We ran r2SCAN+U+rVV10 on cubic lithium molybdate (Fd-3m, No. 227) and found that its density ρ is 3.93 g/cm3. Measurements on Li2MoO4 (R-3) find a density of 3.03 g/cm³ (single crystal).
When orthorhombic Zr4SrN6 (Cmcm, No. 63) is calculated with r²SCAN, the mean atomic volume is 13.4 A^3/atom.